LaLuO3 (P3m1), (0001) biaxial strain, ε_∥ = +3%, ε_⊥ = 0
functional: MACE-MPA-0+D3(BJ) (machine-learned potential)
total energy per atom referenced to zero strain: 25.45 meV atom⁻¹
mean in-plane stress σ_∥ (positive = tensile): 8.912 GPa

Hf5Co4Ni (P4/mmm), +3% biaxial strain in the (001) plane, other dimensions held
functional: PET-OMat-S (machine-learned potential)
total energy per atom referenced to zero strain: 27.36 meV atom⁻¹
mean in-plane stress σ_∥ (positive = tensile): 8.872 GPa

La2O3 (P6/mmm), +2% isotropic strain within the (0001) plane
functional: DFT-PBEsol
total energy per atom referenced to zero strain: 8.910 meV atom⁻¹
mean in-plane stress σ_∥ (positive = tensile): 3.303 GPa

ordered In0.25Ga0.75Se (P3m1), +1.5% [11-20] uniaxial strain, lateral dimensions fixed
functional: PET-OMat-S+D3(BJ) (machine-learned potential)
total energy per atom referenced to zero strain: 1.394 meV atom⁻¹
uniaxial tensile stress (negative in compression): 1.173 GPa

LaCo2As2 (I4/mmm), +1.5% isotropic strain within the (001) plane
functional: DFT (LDA)
remark: doubtful: it includes the strain energy of another functional's geometry
total energy per atom referenced to zero strain: 10.97 meV atom⁻¹

Ta2Nb4AsP5 (Imm2), -1.5% isotropic strain within the (001) plane
functional: DFT-PBEsol
total energy per atom referenced to zero strain: 8.376 meV atom⁻¹
mean in-plane stress σ_∥ (positive = tensile): -5.713 GPa

Ge2Sb2Te5 (Cm), +3.6% biaxial strain in the (100) plane
functional: PET-OMAD-S (machine-learned potential)
total energy per atom referenced to zero strain: 19.77 meV atom⁻¹
mean in-plane stress σ_∥ (positive = tensile): 2.670 GPa

RhCo3Ni4Al8 (P4/mmm), +1.2% uniaxial strain along [001]
functional: PET-OMAD-S (machine-learned potential)
total energy per atom referenced to zero strain: 0.227 meV atom⁻¹
uniaxial tensile stress (negative in compression): 0.570 GPa

K2S2O4ClF (Pm), -3% strain applied along the [100] axis
functional: DFT-PBEsol
total energy per atom referenced to zero strain: 2.336 meV atom⁻¹
uniaxial tensile stress (negative in compression): -1.121 GPa

LiInO2 (P4/nmm), -0.75% isotropic strain within the (001) plane
functional: DFT (LDA)
total energy per atom referenced to zero strain: 0.750 meV atom⁻¹
mean in-plane stress σ_∥ (positive = tensile): -1.473 GPa

In2GaAlN4 (I-4), +3% isotropic strain within the (001) plane
functional: PBE+D3
total energy per atom referenced to zero strain: 13.17 meV atom⁻¹
mean in-plane stress σ_∥ (positive = tensile): 5.110 GPa

ordered Sb2Se0.5Te2.5 (P1), +1% isotropic strain within the (100) plane
functional: PET-OMat-S+D3(BJ) (machine-learned potential)
total energy per atom referenced to zero strain: 1.092 meV atom⁻¹
mean in-plane stress σ_∥ (positive = tensile): 0.526 GPa

rutile SnO2 (P42/mnm), +3% [001] uniaxial strain, lateral dimensions fixed
functional: SevenNet-0 (machine-learned potential)
total energy per atom referenced to zero strain: 11.42 meV atom⁻¹
uniaxial tensile stress (negative in compression): 9.430 GPa

MoSSe (Cm), +1.5% biaxial strain in the (100) plane
functional: SevenNet-l3i5+D3(BJ) (machine-learned potential)
total energy per atom referenced to zero strain: 5.691 meV atom⁻¹
mean in-plane stress σ_∥ (positive = tensile): 3.167 GPa

ordered ZnS0.5Se0.5 (P3m1), -2.4% isotropic strain within the (0001) plane
functional: Stillinger-Weber (force field)
total energy per atom referenced to zero strain: 11.82 meV atom⁻¹
mean in-plane stress σ_∥ (positive = tensile): -3.961 GPa

Ta2O5 (Cmmm), +0.5% isotropic strain within the (001) plane
functional: PET-OMat-S+D3(BJ) (machine-learned potential)
total energy per atom referenced to zero strain: 1.244 meV atom⁻¹
mean in-plane stress σ_∥ (positive = tensile): 2.792 GPa

In3Ga2P2As3 (R3m), +1% biaxial strain in the (0001) plane, other dimensions held
functional: SevenNet-0 (machine-learned potential)
total energy per atom referenced to zero strain: 1.925 meV atom⁻¹
mean in-plane stress σ_∥ (positive = tensile): 1.163 GPa

NiO (R-3m), [1-100], [0001] shear strain component = +5.4%
functional: rigid-ion Morse (force field)
total energy per atom referenced to zero strain: 9.413 meV atom⁻¹
stress in shear: 5.995 GPa

SrPbTi2O6 (Fm-3m), +1% isotropic strain within the (001) plane
functional: MACE-MPA-0 (machine-learned potential)
total energy per atom referenced to zero strain: 2.390 meV atom⁻¹
mean in-plane stress σ_∥ (positive = tensile): 3.024 GPa

rammelsbergite (NiAs2), +1.6% isotropic strain within the (001) plane
functional: MACE-MPA-0 (machine-learned potential)
total energy per atom referenced to zero strain: 3.473 meV atom⁻¹
mean in-plane stress σ_∥ (positive = tensile): 2.001 GPa

marcasite-type RuSb2, +0.75% isotropic strain within the (100) plane
functional: PET-OMat-S (machine-learned potential)
total energy per atom referenced to zero strain: 1.214 meV atom⁻¹
mean in-plane stress σ_∥ (positive = tensile): 1.205 GPa

InGaSeTe (P-6m2), -0.5% isotropic strain within the (0001) plane
functional: PET-OMat-S+D3(BJ) (machine-learned potential)
total energy per atom referenced to zero strain: 0.390 meV atom⁻¹
mean in-plane stress σ_∥ (positive = tensile): -0.412 GPa

Sn4Si4C5Ge3 (Pm), (100) biaxial strain, ε_∥ = -2.25%, ε_⊥ = 0
functional: PET-OMat-S (machine-learned potential)
total energy per atom referenced to zero strain: 13.14 meV atom⁻¹
mean in-plane stress σ_∥ (positive = tensile): -5.640 GPa

LiPt7 (Fm-3m), +1.6% uniaxial strain along [110]
functional: GFN1-xTB (tight binding)
total energy per atom referenced to zero strain: 1.404 meV atom⁻¹
uniaxial tensile stress (negative in compression): 1.280 GPa